Computed values

Q: What does r2SCAN meta-GGA give for CdHgZn<sub>2</sub>S<sub>4</sub> (Cm) ((010) biaxial strain, ε = -2.4%)?
A: The hole mass (harmonic mean over directions) is 0.412 m_e, the energy relative to the unstrained cell is 8.593 meV/atom and the mean in-plane stress, positive in tension is -2.400 GPa.

Q: What does DFT (PBEsol) give for Sn<sub>5</sub>Ge<sub>3</sub> (P-43m)?
A: The volume is 30.1 Å³ per atom.

Q: What does HSE06@PBE give for Al2AsSb (R3m)?
A: The calculated smallest direct gap is 0.981 eV.

Q: What does MACE-MPA-0 (machine-learned potential) give for LaFe<sub>2</sub>AsN (Cmcm) ((100) biaxial strain, ε = +2%)?
A: The volume is 14.8 Å³ per atom.